First-principles data

Q: What does HISS give for a neutral Co monovacancy (next to 6 Ga and 3 Hf) in Co2Ga4Hf3 (P3, No. 143) (27-site supercell)?
A: The electronic density of states near the Fermi level (within about 0.4 eV) is 0.320 states/eV per atom.

Task: estimate the HSE result for the (1 1 0) facet of CoCu4Ni5 (P4/mmm, No. 123) (7.0 Å thick layer) (remark: doubtful: the cells may be in different spin or electronic states, so their differences needn't come from the stated change).
Answer: magnetic moment per atom 0.61 μB per atom

Task: estimate the r²SCAN+D3(BJ) result for Se-site Te in S4Se2Zr3 (P-3m1, No. 164) (1 out of 14).
Answer: unit cell dimension a 3.713 Å, cell parameter along the c axis 17.95 Å, mean dopant-site bond length (CN = 3) 2.890 Å and atomic volume change ΔΩ/Ω0 0.683 %

Q: What does BEEF-vdW give for a neutral Ru-on-Ta antisite in TaRuPtPd (Pmmm) (32-atom cell, from the pure elements) (remark: doubtful: it includes the strain energy of another functional's geometry)?
A: The E_f is 3.09 eV.